Computed values

MnCoNiLi₃O₆ (C2) by PBE0 → highest phonon frequency as q → 0 including the nonanalytic term 717 1/cm
V2GeC (P63/mmc) by DFT (PBEsol) (remark: the same as without the splitting, since it is a metal in PBEsol) → highest phonon frequency as q → 0 including the nonanalytic term 700 1/cm
spinel zinc gallate (Fd-3m) by hybrid DFT (HSE06) → highest phonon frequency as q → 0 including the nonanalytic term 716 1/cm
yttrium lithium fluoride (LiYF₄) (I4₁/a) by revPBE → highest phonon frequency as q → 0 including the nonanalytic term 528 1/cm
rock-salt RbI (Fm-3m) by revPBE → highest phonon frequency as q → 0 including the nonanalytic term 86.9 1/cm, LO(Γ) frequency 86.9 1/cm; vs lab value: zone-centre LO phonon = 103 cm⁻¹ (infrared reflectivity oscillator fit)
Ta2AlC MAX phase (P63/mmc) by r²SCAN+rVV10 (remark: the same as without the splitting, since it is a metal in r²SCAN+rVV10) → highest phonon frequency as q → 0 including the nonanalytic term 673 1/cm
SiP2O7 (Pa-3) by PBE0 → highest phonon frequency as q → 0 including the nonanalytic term 1378 1/cm
zirconium trisulfide (ZrS₃) (P2₁/m) by BLYP (remark: it relaxed far from the starting structure) → highest phonon frequency as q → 0 including the nonanalytic term 500 1/cm
wurtzite aluminum nitride by DFT (r2SCAN) → highest phonon frequency as q → 0 including the nonanalytic term 924 1/cm; vs lab value: zone-centre LO phonon = 112.8 meV (wurtzite)
211 MAX phase vanadium aluminum carbide by PBE0 (remark: the same as without the splitting, since it is a metal in PBE0) → highest phonon frequency as q → 0 including the nonanalytic term 721 1/cm
alpha-KYbW by DFT (LDA) (remark: the same as without the splitting, since it is a metal in LDA) → highest phonon frequency as q → 0 including the nonanalytic term 927 1/cm
osbornite (titanium mononitride) by r²SCAN0 (remark: the same as without the splitting, since it is a metal in r²SCAN0) → highest phonon frequency as q → 0 including the nonanalytic term 554 1/cm
CuCrO2 (R-3m) by PBEsol+U, on the crystal relaxed again in that → highest phonon frequency as q → 0 including the nonanalytic term 755 1/cm
potassium hexafluoroyttrate (K₃YF₆) (P2₁/c) by RPBE → highest phonon frequency as q → 0 including the nonanalytic term 425 1/cm
zinc tungstate (ZnWO₄) (P2/c) by BLYP → highest phonon frequency as q → 0 including the nonanalytic term 844 1/cm
rock salt potassium iodide by BLYP → highest phonon frequency as q → 0 including the nonanalytic term 120 1/cm, LO(Γ) frequency 120 1/cm; vs lab value: zone-centre LO phonon = 141 cm⁻¹ (rock salt)